Calculated properties

- bulk GaN (P63mc) in which germanium occupies 2.78% of the nitrogen positions (impurity density 1.2×10²¹ cm⁻³), periodic dopants in the neutral charge state, lattice vectors of the r2SCAN-relaxed undoped host, spin-orbit effects omitted: LAK on r2SCAN geometries (remark: not checked against measurements; the valence band edge is ill-defined) computed mean energy of the lowest majority-spin impurity band in the gap (above the valence band edge) 0.50 eV, computed bottom of the lowest majority-spin impurity band in the gap (above the valence band edge) 0.28 eV, computed top of the lowest majority-spin impurity band in the gap (above the valence band edge) 0.69 eV, occupancy of the lowest majority-spin impurity band in the band gap 100 %, share on Ge of the lowest majority-spin impurity band in the gap 30 %, share on Ge's neighbors of the lowest majority-spin impurity band in the gap 26 %
- 3C-SiC (F-43m) with In on 3.12% of the C sites (1.5×10²¹ cm⁻³), periodic array of neutral dopants, at the undoped r2SCAN lattice, no spin-orbit coupling: r²SCAN (remark: not checked against measurements) computed mean energy of the lowest majority-spin impurity band in the gap (above the valence band edge) 1.28 eV, computed bottom of the lowest majority-spin impurity band in the gap (above the valence band edge) 1.13 eV, computed top of the lowest majority-spin impurity band in the gap (above the valence band edge) 1.73 eV, occupancy of the lowest majority-spin impurity band in the band gap 100 %, share on In of the lowest majority-spin impurity band in the gap 31 %, share on In's neighbors of the lowest majority-spin impurity band in the gap 26 %
- 3C-SiC (F-43m) with Al on 3.7% of the C sites (1.8×10²¹ cm⁻³), periodic array of neutral dopants, at the undoped r2SCAN lattice, no spin-orbit coupling: TASK on r2SCAN geometries (remark: not checked against measurements; the valence band edge is ill-defined) computed mean energy of the lowest majority-spin impurity band in the gap (above the valence band edge) 0.59 eV, computed bottom of the lowest majority-spin impurity band in the gap (above the valence band edge) 0.10 eV, computed top of the lowest majority-spin impurity band in the gap (above the valence band edge) 1.65 eV, occupancy of the lowest majority-spin impurity band in the band gap 100 %, share on Al of the lowest majority-spin impurity band in the gap 21 %, share on Al's neighbors of the lowest majority-spin impurity band in the gap 34 %
- 4H-SiC (P63mc) with Bi on 6.25% of the C sites (3.0×10²¹ cm⁻³), periodic array of neutral dopants, site beside 4 Si (hexagonal), at the undoped r2SCAN lattice, site symmetry 3m, no spin-orbit coupling: LAK on r2SCAN geometries (remark: not checked against measurements; another form is close in energy, and other methods may prefer it; the valence band edge is ill-defined) computed mean energy of the lowest majority-spin impurity band in the gap (above the valence band edge) 0.38 eV, computed bottom of the lowest majority-spin impurity band in the gap (above the valence band edge) 0.02 eV, computed top of the lowest majority-spin impurity band in the gap (above the valence band edge) 0.87 eV, occupancy of the lowest majority-spin impurity band in the band gap 100 %, share on Bi of the lowest majority-spin impurity band in the gap 31 %, share on Bi's neighbors of the lowest majority-spin impurity band in the gap 18 %